With r2SCAN, for the best-conducting or the mean polarisation, we obtain for MoOs3 intermetallic (P63/mmc, hexagonal) (wavelength: 633, thickness: 10) (remark: above a zero of ε1 at 2.06 eV that is too damped to count) a lowest plasmon excitation energy (polarization-averaged or polarized along the best-conducting direction) of 13.10 eV.

With DFT (r2SCAN), we obtain for HfTaN (P-3m1) a mass density of 14.46 g/cc, an energy above the convex hull of competing phases of 120 meV/atom, an atomization energy per atom of 7.53 eV atom⁻¹ and an electronic DOS g(EF) of 0.37 per eV per atom.

Calculations on rock-salt indium arsenide with DFT (r2SCAN) yield a ρ(300 K) for 8 nm × 8 nm wire (r2SCAN, SOC-corrected where applicable) of 42.5 μΩ-cm, an electron Drude lifetime τD at room temperature from r2SCAN, with spin–orbit correction if any of 3.1 fs, a phonon-limited electrical resistivity at 77 K from the Ziman formula of 7.11 μΩ-cm, an ωp (r2SCAN + SOC correction, if any) of 6.79 eV, a temperature coefficient of the phonon-limited resistivity at room temperature (r2SCAN, with any spin-orbit correction) of 0.344 % per K and a resistivity along the most resistive direction divided by that along the least resistive (r²SCAN, any spin-orbit correction included) of 1.00.

Calculations on Sc2CuAl3 intermetallic (R-3m, rhombohedral) with DFT (r2SCAN) yield a bulk modulus K of 101 GPa.

With DFT (r2SCAN), we obtain for the (103) surface of Fe2Pt (I4/mmm) a surface energy of 1.9 J/m^2.

Calculations on Be2Si2Sb3P (C2, monoclinic) with hybrid DFT (HSE06) yield a calculated minimum direct band gap of 1.29 eV.

Calculations on the (11-22) facet of erbium iron boride (ErFe4B) (P6/mmm, hexagonal) with DFT (r2SCAN) yield a surface energy of 2.2 J/m^2.

Calculations on strontium lanthanum aluminum oxide (SrLaAl3O7) (Cmm2, orthorhombic) with hybrid DFT (HSE06) yield a calculated band gap of 6.1 eV.

Calculations on the (010) facet of ErNbO4 (erbium niobate) (C2/c, monoclinic) with DFT (r2SCAN) (remark: 4f levels left out) yield an IP of 7.9 eV.

Calculations on a Cr5Se6S2(0001) slab (P-3m1, trigonal) with DFT (r2SCAN) yield a surface energy of 0.5 J/m^2.

With DFT (r2SCAN), we obtain for CaSc2Te4 (P2/m) a mean atomic volume of 32 Å³/atom.

With DFT (r2SCAN), we obtain for mercury cadmium oxide (HgCd5O6) (C2/m, monoclinic) a heat of formation of -1.1 eV atom⁻¹.